Q: What does PBEsol+SOC give for a Co<sub>8</sub>N(111) slab in #225 (4.1 Å slab)?
A: The DOS within ~0.2 eV of E<sub>F</sub> is 0.955 states/eV per atom, the maximum site-projected spin moment is 1.872 Bohr magnetons and the largest absolute orbital contribution to an atom's magnetic moment is 0.096 Bohr magnetons.